With GGA-PBE, we obtain for a (11-20)-oriented surface of InGaPSb in R3m (8.6 Å film) a surface formation energy of 0.2 J/m2.
Calculations on a sheet of Pb2SeS with r²SCAN yield a calculated E_gap of 1.9 eV.